formula & space group & case & functional & remark & result \\
\hline
SiClI* → SiI* + Cl* on the Si/Ti-terminated C54-TiSi$_{2}$(131) surface (lattice parameters a < b < c) & - & - & r2SCAN+rVV10//rev-vdW-DF2 & not checked against measurements & ΔE$_{r}$ (each adsorbed species calculated separately) -0.49 eV \\
bixbyite indium oxide & Ia-3 & As on the O site, μ$_{tot}$(q = +2) = 1 μB, μ$_{tot}$(q = +1) = 0 μB & DD-r2SCAN & it has rearranged away from the named sites; one charge is never the lowest (negative U); such values missed their lab check & relaxation energy in charge state +2, from the equilibrium geometry of charge state +1 0.81 eV; Huang–Rhys factor on the q = +2 potential energy surface, starting from the q = +1 structure 26; effective phonon energy ħΩ in charge state +2, along the +2/+1 configuration coordinate 26 meV; relaxation energy in charge state +1, from the equilibrium geometry of charge state +2 0.85 eV; Huang–Rhys factor on the q = +1 potential energy surface, starting from the q = +2 structure 26; effective phonon energy ħΩ in charge state +1, along the +2/+1 configuration coordinate 28 meV \\
Si$_{0.5}$Ge$_{0.5}$(100)-(2×1):H (one H bonded to each dimer atom) & - & band of the Hf-Si stretch of Si bonded to three Ge and Hf (mixed with the motion of the slab's own bonds; one mode per cell) at the reacting site after the step Si-H* + HfCl4 → Si-HfCl3* + HCl, lateral cell size 1.2 nm² & rev-vdW-DF2 & one random arrangement of the alloy; the product may have lower forms; less sure, as it couples to atoms that were held & harmonic vibrational frequency 375 1/cm \\
aluminum nitride & - & Be-Mg pair ($\mathrm{Be_{Al}}$–$\mathrm{Mg_{Al}}$), charge 0, spin 1, about C1 symmetry, nucleus: Al with 4 N at 1.87 to 1.90 Å, 1.88 Å from the atom with the most spin & PBEsol on HSE06 geometries & the isotropic part lacks core polarization & ²⁷Al isotropic hyperfine coupling constant -11.0 MHz; ²⁷Al dipolar hyperfine coupling b (A$_{∥}$ = a$_{iso}$ + 2b) 0.43 MHz \\